DFT results

r2SCAN meta-GGA gives Ca2SnGeN4 (space group Pmn2_1) a crystallographic density Dx of 4.48 g cm⁻³, a ΔE vs. competing phases of 96 meV per atom and a cohesive energy Ec of 4.42 eV atom⁻¹. r2SCAN+rVV10 gives TiAsTe (space group Immm) a crystallographic density Dx of 6.92 g cm⁻³, a ΔE vs. competing phases of -14 meV per atom, a cohesive energy Ec of 4.29 eV atom⁻¹ and a DOS at the Fermi level of 0.11 per eV per atom.